monoclinic BaSiP2O8 [C2/m], C incorporated on the O sublattice, crystallographic position 8j, x/a = 0.02, y/b = 0.25, z/c = 0.33
functional: r²SCAN with HSE06 band edges
remark: further charges may be stable
trap level E_t − E_v (0/2+): 2.63 eV
trap depth E_c − E_t (0/2+): 4.76 eV
trap level E_t − E_v (-/0): 3.90 eV
trap depth E_c − E_t (-/0): 3.50 eV
trap level E_t − E_v (2-/-): 5.46 eV
trap depth E_c − E_t (2-/-): 1.94 eV

cubic In2Pt [Fm-3m], (1 1 0) face, terminated by In2Pt over In2Pt
functional: r2SCAN
isotropic part of the surface stress tensor (positive for tension): 1.2 N/m

Y4PdPt3 [Pm], (100) surface, ending in Y over Pd
functional: r2SCAN
work function Φ: 3.15 eV

4H-silicon carbide, O–P defect pair (O_C–P_C)
functional: r2SCAN
metastable trap level E_t − E_v (2+/3+): 1.00 eV
metastable trap level E_t − E_v (+/2+): 0.75 eV